compound & space group & case & theory & remark & result \\
\hline
NaCuZr2F11 & P-1 & - & r²SCAN & without LO-TO splitting & top zone-centre optical mode 632 1/cm \\
ordered Ba$_{0.75}$Sr$_{0.25}$TiO$_{3}$ & #107 & electrons & r2SCAN+SOC & - & maximum S²σ/τ at 300 K 10 ×10¹⁰ W/(m K² s); maximum S²σ/τ at 600 K 24 ×10¹⁰ W/(m K² s); maximum S²σ/τ at 900 K 38 ×10¹⁰ W/(m K² s) \\
O$_{12}$Sc$_{6}$W & #148 & electrons & r2SCAN+SOC & The electrons are so heavy that they may hop rather than move in bands, which the calculation assumes & Seebeck coefficient S at T = 300 K and doping concentration 1e+18 cm⁻³ -758 μV K⁻¹; Seebeck coefficient S at T = 300 K and doping concentration 1e+19 cm⁻³ -560 μV K⁻¹; Seebeck coefficient S at T = 300 K and doping concentration 1e+20 cm⁻³ -360 μV K⁻¹; Seebeck coefficient S at T = 300 K and doping concentration 1e+21 cm⁻³ -156 μV K⁻¹ \\
PtS$_{4}$Sn & #12 & holes & HSE06+SOC & - & Seebeck coefficient S at T = 900 K and doping concentration 1e+18 cm⁻³ 676 μV K⁻¹; Seebeck coefficient S at T = 900 K and doping concentration 1e+19 cm⁻³ 478 μV K⁻¹; Seebeck coefficient S at T = 900 K and doping concentration 1e+20 cm⁻³ 284 μV K⁻¹; Seebeck coefficient S at T = 900 K and doping concentration 1e+21 cm⁻³ 116 μV K⁻¹ \\